DFT results

Nb6Al2InC3 in Cm
functional: LDA
remark: doubtful: it includes the strain energy of another functional's geometry
energy of mixing from Nb2InC and Nb2AlC in the R3m structure: 8.347 meV/atom

Nb6AlIn2C3 in Cm
functional: r²SCAN+SOC
remark: doubtful: it includes the strain energy of another functional's geometry
energy of mixing from Nb2InC and Nb2AlC in the R3m structure: 10.10 meV/atom